gaseous NO, name: nitric oxide by binary-encounter-Bethe (BEB) theory on Hartree-Fock orbitals with an ωB97M-V threshold (remark: not checked against measurements) → kiz (Maxwellian, Te = 2 eV) 3.9e-17 m³/s, kiz (Maxwellian, Te = 3 eV) 3e-16 m³/s, kiz (Maxwellian, Te = 5 eV) 2.1e-15 m³/s, kiz (Maxwellian, Te = 10 eV) 1.3e-14 m³/s
gaseous HfCp(OH)2, name: (cyclopentadienyl)dihydroxohafnium by binary-encounter-Bethe (BEB) theory on Hartree-Fock orbitals with an ωB97M-V threshold (remark: not checked against measurements; Hartree-Fock's electronic state may differ from DFT's) → kiz (Maxwellian, Te = 2 eV) 1.6e-15 m³/s, kiz (Maxwellian, Te = 3 eV) 7.6e-15 m³/s, kiz (Maxwellian, Te = 5 eV) 3.4e-14 m³/s, kiz (Maxwellian, Te = 10 eV) 1.4e-13 m³/s